DFT results

formula; symmetry; case; theory; remark; E_f [eV atom⁻¹]
VTiB2; Pmc21; SL with (m, n) = (1, 1); RPA@r2SCAN; -; -0.84
Cd3Nb; Pm-3m; -; DFT (PBEsol); -; 0.09
RuFe2Cr; I-4m2; -; RPA@PBEsol; doubtful: it includes the strain energy of another functional's geometry; 0.13
In2Cu2Au2NiCo; P-4m2; SL with (m, n) = (1, 1); HSE06 hybrid DFT; "not the ground state; doubtful: it includes the strain energy of another functional's geometry"; -0.13